r²SCAN on r²SCAN+rVV10 geometries predicts that one triplet O2 molecule in amorphous SiO2 (low density) (at the bottleneck of one simulation cell, centered 3.15 Å from the nearest atom of the unperturbed glass, shortest guest–host contact O···O 3.12 Å) (remark: not checked against measurements; the glass is a bond-switching model; the search can miss sites where the gas takes an electron or reacts; the top is approximate, as no saddle converged) has a gas permeation barrier, taken as the maximum insertion energy along the easiest path through the glass with respect to the free gas of -0.05 eV and a diffusion barrier (highest point on the lowest-barrier path through the glass, relative to the lowest-energy site) of 0.04 eV.